Computed values

| Compound | Space group | System | Functional | Remark | ¹⁴N Fermi contact hyperfine constant [MHz] | Nitrogen-14 anisotropic hyperfine parameter (A∥ − a)/2 [MHz] |
|---|---|---|---|---|---|---|
| wurtzite AlN | P6_3mc | Sc–Zr complex (Sc_{Al}–Zr_{Al}), charge 0, spin 1/2, about C1 symmetry, nucleus: N with 3 Al at 1.86 to 1.89 Å and 1 Zr at 2.12 Å, 2.12 Å from the atom with the most spin | r²SCAN on HSE06 geometries | in a test radical the isotropic part was over 25% off the all-electron value | 12.0 | 1.85 |